Sr2CuGaO3S in P4/nmm, (100)-oriented surface, 7.7 Å thick film / r2SCAN+D4 / IP: 3.37 eV
KFeSSe in P2, neutral K vacancy (VK) (site 1 of 2), cell size N_atoms = 48 / LDA (remark: doubtful) / total magnetization of the cell: 0.026 μB / highest spin moment of any atom: 3.082 μB
Fe3Ni in Immm, (100)-oriented surface, 8.6 Å thick film / PBEsol / magnetic moment per atom: 2.19 Bohr magnetons per atom
Ag2CdSnTe4 in I-42m, substitutional Se on the Te site (SeTe), 1 out of 16 / BLYP (remark: doubtful: it includes the strain energy of another functional's geometry) / energy of substitution: -0.23 eV
Cs2BaCd2Se4 in C2/m, (010)-oriented surface, 6.7 Å thick film / PBEsol / calculated E_g: 0.48 eV
Zr2O in P-3m1, (11-20) surface, 4.9 Å film / HSE06 / calculated E_g: 0.00 eV
TaAgPdCu in P4/nmm / MACE-MPA-0 (machine-learned potential) / enthalpy of mixing ΔH_mix from the P4/mmm end members TaAg2Cu and TaPd2Cu: 7.943 meV atom⁻¹
zinc-blende GaN in F-43m, substitutional Rh on the Ga site (RhGa), 1 out of 16 / PET-OMat-S (machine-learned potential) / energy of substitution: 4.45 eV
ZrTiNi2InSb in Fdd2 / PBEsol (remark: doubtful) / m_h* (harmonic average over directions): 1.005 m_0
Sr2Pd2Bi3 in C2/m, (100)-oriented surface, 10.6 Å thick film / r2SCAN / E_surf: 0.39 J m-2
CaScSe2 in P4/nmm, (100)-oriented surface, 4.0 Å thick film / vdW-DF-cx (remark: doubtful: it includes the strain energy of another functional's geometry) / E_surf: 0.97 J m-2
Ta5Fe in P4/mmm, (101)-oriented surface, 6.0 Å thick film / r2SCAN+rVV10 / calculated E_g: 0.00 eV
Pd2CuSn in P4/mmm, neutral antisite Pd on the Sn sublattice (PdSn), 32 atoms per supercell, pure elements as reference / PET-OMAD-S (machine-learned potential) / energy of formation: 0.48 eV
CsCl-type DyAl / HSE06 / N(E) within ~0.2 eV of E_F: 3.089 states/eV per atom / electron spin polarization in an energy window around E_F: -91.78 % / highest spin moment of any atom: 5.008 μB
Li2CoGeS4 in Pc, substitutional Te on the S site (TeS) (site 1 of 4), 1 out of 16 / LDA / total magnetization of the cell: 12 μB / highest spin moment of any atom: 2.227 μB
Pt3Bi4Te2 in P31m / r2SCAN / N(E) within ~0.4 eV of E_F: 0.432 states/eV per atom
Pt8Ga in I4/mmm / PBEsol / lowest optical-branch frequency at the BZ center (negative for an imaginary mode): 84.56 cm⁻¹
PuTe2 in P4/nmm, neutral Te vacancy (8-fold site), 24-atom cell / PBEsol (remark: doubtful) / total magnetization of the cell: 40.26 μB
ZrSbSe in Immm, (100) surface, 9.4 Å film / LDA / electron work function: 4.29 eV
BaSi2-type SrGe2 / r2SCAN / formation energy per atom: -0.56 eV per atom
Ru3Pt in P6_3/mmc, substitutional Mn on the Ru site (MnRu), Mn doping level: 8.33% / PBEsol / N(E) within ~0.4 eV of E_F: 1.051 states/eV per atom / electron spin polarization in an energy window around E_F: 9.50 % / total magnetization of the cell: 2.243 μB / highest spin moment of any atom: 2.652 μB
ordered In0.5Ga0.5F3 in P-31c, neutral antisite In on the Ga sublattice (InGa), cell size N_atoms = 48 / HSE06 / calculated largest spacing between adjacent energy levels near the Fermi level: 6.854 eV / calculated energy of the lowest unoccupied state relative to the highest occupied state: 6.854 eV
Ga2AlB5N8 in R3m / PBEsol / bulk modulus B_0: 273 GPa
BaYAgTe3 in Cmcm / PBEsol / median optical transition energy: 3.718 eV